First-principles data

1. SbNiF$_6$ [R$\bar{3}$]: PBEsol refractive index n (λ = 589 nm) 1.030, k at 589 nm 1.788, refractive index n (λ = 193 nm) 1.484, k at 193 nm 0.541
2. ordered Sc$_{0.375}$Ga$_{0.125}$Al$_{0.5}$N [Cm], +1% biaxial strain in the (010) plane: HSE06 calculated VBM–CBM gap 4.4 eV